DFT results

SiOCH, modeled as methylated amorphous SiO2 with 2.8 Si-CH3 and 1.4 OH per nm², reaction O-[C3H9Si]* + Ta(NMe2)5 → O-Ta(NMe2)4* + [C3H9Si]NMe2 (Ta(NMe2)5 = pentakis(dimethylamido)tantalum) at a full inhibitor layer of (dimethylamino)trimethylsilane (bound by SiMe3(NMe2) + H* → SiC3H9* + C2H7N; 0.7 per nm²), surface cell area 1.45 nm², p = 10 Pa / transition-state theory on HSE06-D3(BJ)//r²SCAN+rVV10 (remark: not checked against measurements; a higher saddle may lie on the way; from a constrained structure, not a true saddle; one patch of a glass that a learned potential made; the slab may have a lower form; with estimated vibrations) / lg(k/s⁻¹) for the reaction starting from the adsorbed state, 250 °C -13.4